| Compound | Space group | Functional | Remark | Result |
|---|---|---|---|---|
| Co2CrAl | Fm-3m | r²SCAN | - | unscreened Drude plasma frequency ħω_p 2.84 eV; energy of the lowest-lying plasmon 17.19 eV; solar absorptance at zero transmittance 46 %; VLT (10 nm film) 15 %; average interband ε₂ between 800 and 2500 nm 29 |
| tetragonal Ir$_3$Ti$_2$Zr | P4/mmm, tetragonal | r²SCAN | - | bulk resistivity times mean free path along the axis where the product is largest 39.8 ×10⁻¹⁶ Ω m² |
| monoclinic BiNaO$_2$ | C2/c, monoclinic | r2SCAN shifted to the HSE06 gap | - | RI (long-wavelength limit) 2.21; high-frequency dielectric constant ε$_∞$ 4.87; 589 nm refractive index 2.35; long-wavelength birefringence 0.124; birefringence at 589 nm 0.145; direct absorption edge (α = 1 μm⁻¹) 2.69 eV |
| monoclinic Ga$_2$Au$_6$Sr | C2/m, monoclinic | r²SCAN | - | unscreened Drude plasma frequency ħω_p 5.40 eV; smallest principal Drude plasma energy ħω_p 4.88 eV; quasi-static Q$_{LSPR}$ (−ε$_1$/ε$_2$) at 633 nm 0.80; solar absorptance at zero transmittance 30 %; VLT (10 nm film) 31 %; bandwidth of hyperbolic dispersion 0.00 eV |
| tetragonal InLa$_2$Ca | P4/mmm, tetragonal | r²SCAN | - | bandwidth of hyperbolic dispersion 0.00 eV; average interband ε₂ between 800 and 2500 nm 36 |
| B2 MgLa | Pm-3m, cubic | r²SCAN | - | average Bader charge of La 0.64 e; average Bader charge of Mg -0.64 e |
| Ra2Cu2NpS5 | C2/m | r²SCAN | - | average Bader volume of Ra 29.6 Å3; average Bader volume of Cu 13.7 Å3; average Bader volume of Np 19.1 Å3; average Bader volume of S 27.7 Å3 |
| BaPt2In2 | I4/mmm | r²SCAN | - | volume-normalised absorption cross-section of a small spherical particle in water over 400–700 nm 24 μm²/μm³; volume-normalised absorption cross-section of a small spherical particle in water over 700–1350 nm 6.5 μm²/μm³ |
| BiVO(PO4) | P-1 | r2SCAN+U | - | effective mass of electrons 1.70 m_0 |
| LaTiPO | P4/nmm | r²SCAN | - | DOS at the Fermi level 0.48 per eV per atom |
| KCaGeBr5 | C2/c | r2SCAN+rVV10 | - | Ge–Br nearest-neighbor distance 2.55 Å; Ca–Br nearest-neighbor distance 2.85 Å; K–Br nearest-neighbor distance 3.26 Å |
| orthorhombic AgSr$_4$ | Fdd2, orthorhombic | r²SCAN | metallic, and in good metals electrons carry most of the heat | K/μ 2.34; longitudinal acoustic velocity 2.75 km s⁻¹; transverse acoustic velocity 1.43 km s⁻¹; average acoustic velocity 1.60 km s⁻¹; Debye temperature (Θ$_D$) 130 K; minimal lattice thermal conductivity (k$_{min}$) 0.23 W/(m·K) |